Crystal & Symmetry & Case & Method & Remark & Result & observed \\
\hline
CuAgIrBr6 & R3 & +1.2% biaxial strain parallel to (0001) & rVV10 & - & theoretical energy band gap 0.0 eV & - \\
C2Cl16Si6 & P-1 & - & GAM & doubtful & average electron effective mass 1.60 m_0 & - \\
Pt6NiBi & P4/mmm & - & HSE03 & doubtful; without LO-TO splitting & top zone-centre optical mode 187 cm-1 & - \\
ScFeAl2 & Cmcm & opposite spins on successive (100) layers & DFT-PBEsol & - & atomic volume 16 A^3/atom & - \\
Cd8Te3Se5 & Cm & - & rVV10 & - & modulus of rigidity (Hill average) 11.31 GPa; E_VRH 29.50 GPa; Poisson's ratio (Voigt–Reuss–Hill average) 0.304 & - \\
MoSTe & Imma & - & DFT-PBEsol & - & D(E) averaged from about 0.2 eV below to about 0.2 eV above EF 0.748 states/eV per atom & - \\
RbTe3 & C2/m & - & DFT-PBEsol & - & formation energy from the elements -0.4 eV atom⁻¹ & - \\
Ti3Co2PdSi3 & Amm2 & - & DFT-r2SCAN & doubtful: two programs disagree under PBEsol & optical extinction coefficient at a wavelength of 589 nm 3.205 & - \\
rock-salt yttrium(III) nitride & Fm-3m & under uniaxial strain of +2% in the [001] direction, other dimensions fixed & PBE0 & - & theoretical energy band gap 1.8 eV & unstrained YN (Fm-3m): band gap 1.5 eV \\
AgCuAuSn & Pmmm & - & DFT-r2SCAN & - & mass per unit volume 11.65 g/cm3; average nearest-neighbor distance ⟨dNN⟩ 2.888 angstrom; cell length a 4.063 angstrom; cell parameter along the b axis 4.106 angstrom; cell length c 4.162 angstrom; average nearest-neighbor distance at the 12-coordinate Au site 2.906 angstrom & - \\
RbRuS2 & C2/c & - & DFT-r2SCAN & doubtful: the average over energy may be far from the value at the Fermi level itself, and can even change the other way & D(E) averaged from about 0.2 eV below to about 0.2 eV above EF 0.780 states/eV per atom & - \\
MgZr3As & Pm-3m & - & SCAN & - & formation energy from the elements -0.1 eV atom⁻¹ & - \\
C18H12N4 & P-1 & 1 GPa & PBEsol+D3 & - & theoretical minimum direct band gap 1.381 eV & - \\
LaCu4Sn2 & I4/mcm & - & vdW-DF3-opt1 & - & formation energy from the elements -0.3 eV atom⁻¹ & - \\
InYSe2 & Cccm & - & DFT-HSE06 & doubtful: it includes the strain energy of another functional's geometry & formation energy from the elements -1.2 eV atom⁻¹ & - \\
B2 rhodium aluminide & Pm-3m & +2% biaxial strain parallel to (110) & DFT-r2SCAN & - & mass per unit volume 7.974 g/cm3; average nearest-neighbor distance ⟨dNN⟩ 2.570 angstrom; shortest center-to-vertex distance in the Al coordination polyhedron 2.570 angstrom; longest Al bond length in the first coordination shell 2.630 angstrom; lattice strain Δd/d0 of the (110) planes -1.524 % & unstrained RhAl (Pm-3m): density 8.1 g/cm³ (X-ray) \\
ordered Sc2P0.5As0.5Bi & P2/m & -2% biaxial strain parallel to (010) & DFT-PBEsol & - & D(E) averaged from about 0.2 eV below to about 0.2 eV above EF 0.323 states/eV per atom; strain energy per atom 7.639 meV atom⁻¹; mean biaxial stress (tension positive) -2.903 GPa & - \\
GeSi6C & Amm2 & -1.5% [001] uniaxial strain & PET-MAD-S 1.6 (machine-learned potential) & - & atomic volume 18 A^3/atom & - \\
TiNbGaC & P-6m2 & - & AM05 & - & D(E) averaged from about 0.2 eV below to about 0.2 eV above EF 0.308 states/eV per atom & - \\
Ba2TcSe4 & I4/mmm & - & DFT-r2SCAN & - & mass per unit volume 5.805 g/cm3; average nearest-neighbor distance ⟨dNN⟩ 2.733 angstrom; cell length a 4.846 angstrom; cell length c 16.77 angstrom; average distance from the Se site to the atoms in its nearest-neighbour shell 2.520 angstrom & - \\
Ti5Ni6Cu & Immm & - & DFT-r2SCAN & - & D(E) averaged from about 0.4 eV below to about 0.4 eV above EF 0.911 states/eV per atom & - \\
MgCu2SiTe3S & Pc & - & M06-SX & - & theoretical energy band gap 1.9 eV & - \\
BaMgAg2Al & I-4m2 & +1% [110] uniaxial strain & DFT-r2SCAN & - & D(E) averaged from about 0.2 eV below to about 0.2 eV above EF 0.535 states/eV per atom; strain energy per atom 0.194 meV atom⁻¹; uniaxial stress σ (positive in tension) 0.271 GPa & - \\
IrSnTe4 & P2/m & - & HSE06+D3(BJ) & - & D(E) averaged from about 0.2 eV below to about 0.2 eV above EF 0.268 states/eV per atom & - \\